DFT results

Au2Al (Pnma) was studied in r2SCAN+SOC (remark: doubtful: it includes the strain energy of another functional's geometry), where its formation energy equals -0.34 eV per atom. As measured, Au2Al (γ) has a formation enthalpy of -104.7 kJ/mol.